* NbSSe, two-dimensional structure, in-plane uniaxial ε = -1.5%, ⊥ shortest lattice translation: RPBE+SOC electronic DOS in a window of about ±0.2 eV centered on the Fermi energy 0.912 states/eV per atom
* Janus SnSSe, P3m1-ordered, unlike-pair fraction 50%: PBEsol+D3(BJ) (remark: doubtful: it includes the strain energy of another functional's geometry) energy difference ΔE with respect to the P3m1 arrangement having 20% dissimilar-atom pairs 2.447 meV/atom
* SrSiCS, two-dimensional structure: WC (remark: doubtful) electronic DOS in a window of about ±0.2 eV centered on the Fermi energy 0.480 states/eV per atom
* tetragonal IrWO₄ in P4̄2₁m, #113: PBE electronic DOS in a window of about ±0.4 eV centered on the Fermi energy 0.465 states/eV per atom